Calculated properties

We ran PBEsol on CdBe4SSe4 [I-4m2] and found that its atomic volume is 18.2 Å3/atom.